First-principles data

Li2BaTiS4 (I-42m) | r²SCAN+rVV10 | ΔEf: -1.78 eV per atom
Rb2Pt3Tl5 (Fmmm) | DFT (r2SCAN) | ΔEf: -0.22 eV per atom